DFT results

- aqueous [BOF(OH)2]²⁻, tetrahedral, singlet: ωB97M-V/SMD//B3LYP-D4 with no outer waters Wiberg index W_B–F 0.54, B–oxo Wiberg bond index 1.17, WBI of the B–O(hydroxide) bond 0.71
- aqueous species BOF3²⁻, tetrahedral, singlet: ωB97M-V/SMD//B3LYP-D4 with no outer waters Wiberg index W_B–F 0.61, B–oxo Wiberg bond index 1.22